| formula | symmetry | case | functional | remark | result |
|---|---|---|---|---|---|
| Cu | Fm-3m | Ta-F pair (Ta on Cu's site and F on Cu's site), 108-site supercell, 4.44 Å apart, on lattice sites 4.37 Å apart, sharing 1 host neighbour | r2SCAN | this method missed its lab check on indium's pairs in Cu and Ag; the interaction reaches far, so further shells and periodic images may matter | binding energy (positive if they attract) 0.077 eV |
| a-InGaO (In:Ga = 1:2) | - | O atom (bonded to 1 In and 3 Ga; 2.80 Å from the defect) at interstitial H (charge -1; as H on metal; nearest metals Ga at 1.7 Å, In at 2.1 Å, Ga at 2.5 Å, Ga at 3.1 Å and Ga at 3.4 Å) | r2SCAN | not checked against measurements; a learned potential made the glass; usually not the lowest form at this charge; without the cell's charged background, about 0.2 eV higher per unit of positive charge; with the core hole its sign may differ | initial-state O 1s binding-energy shift (relative to its element's mean in the defect-free film) 0.65 eV; initial-state O 1s binding-energy shift (relative to the same atom without the defect) -0.41 eV |
| a-SiO2 surface at a coverage of 4.1 OH/nm² | - | band of the antisymmetric Si-O stretch of OH bonded to Si (mixed with the bend of OH bonded to Si; Si-O stretch of OH bonded to Si; one mode per cell), 1.5 nm² cell | PBEsol | not checked against measurements; one small patch, and a learned potential made the glass; rough, from few k-points | infrared intensity (per cell, summed over both in-plane directions) 26 km/mol |
| C_O-H complex near the a-SiO2/a-InGaZnO4 interface | - | 2.2 Å into the amorphous InGaZnO4 from interface 2 | HSE06 | one site in one model; one charge is only metastable; the glass itself may hold the carrier; includes a wider rearrangement of the stack; this method missed its lab check | transition level above valence band of amorphous InGaZnO4 (+1/0) 3.24 eV |
| the aqueous equilibrium [Pt(NH3)3(H2O)]²⁺ ⇌ [Pt(NH3)3(OH)]⁺ + H⁺ | - | - | DLPNO-CCSD(T)/CBS//B3LYP-D4 plus ωB97M-V/SMD solvation with no outer waters and a literature proton hydration energy | the same calculation in ωB97M-V/SMD missed its lab check; the method's mean absolute error on like measurements is 4.4 log units | pKa at 25 °C 4.0 |
| AlN(10-10) surface with every topmost Al capped by one NH2 and every topmost N by one H | - | surface N atom (bonded to 3 H and Al; donating an H bond to N, donating an H bond to O; 0.1 Å above the adsorbate-free surface's top heavy atom) beside reacted acetylacetone (enol) (split into C5H7O2 (with no bond to the surface) and H (on N)), coverage 1.08 per nm² | HSE06 ΔSCF on r²SCAN+rVV10 geometries | its lab check passed, but had no case like this; other products may be lower | core-level N 1s binding energy (from the vacuum level of the adsorbate-free surface, calibrated to one measured line) 404.10 eV; core-level N 1s binding-energy shift (relative to the substrate's own line) 3.17 eV |
| amorphous Si2N2O with NH2, OH and NH surface densities of 1.7, 3.4 and 3.4 nm⁻², respectively | - | etch step (*NH)2(*O)SiF + HCl(g) → (*NH)2SiClF + *OH (HCl breaking the Si-O back bond), at the Si that starts bonded to F at 1.59, O at 1.64, N at 1.69 and N at 1.71 Å, whose 1.64 Å bond breaks, 1.18 nm² cell | transition-state theory on HSE06-D3(BJ)//r²SCAN+rVV10 | r2SCAN+rVV10 missed its lab check on barriers; a higher saddle may lie on the way; a proton is already shared or passed in the adsorbed state; its edge-sharing tetrahedra may be unusually reactive; one patch of a glass that a learned potential made; one site of one small amorphous model; the surface is metastable, as it has a lower form | log10 of the rate constant of crossing the barrier in s⁻¹ (from the adsorbed state, 25 °C) -20.1; log10 of the rate constant of crossing the barrier in s⁻¹ (from the adsorbed state, 250 °C) -5.8; log10 of the rate constant of crossing the barrier in s⁻¹ (from the adsorbed state, 600 °C) 1.8 |
| alpha-Ge | - | S on a lattice site paired with F in an interstitial position, at the measured lattice, charge -1, atom: Ge with 1 F at 1.85 Å and 3 Ge at 2.42 to 2.47 Å, 1.8 Å from the defect | r²SCAN ΔSCF | such values missed their lab check; one k-point can split like atoms by about 0.3 eV | core-level Ge 2p binding-energy shift (relative to the perfect crystal) 0.32 eV; initial-state part of the Ge 2p shift (relative to the perfect crystal) 0.14 eV; final-state (screening) part of the Ge 2p shift (relative to the perfect crystal) 0.18 eV |